Computed values

| Formula | Space group | Functional | Density of states within about 0.4 eV of the Fermi level [states/eV per atom] |
|---|---|---|---|
| monoclinic Pt3ZrSe8 | P2/m | PBE | 0.259 |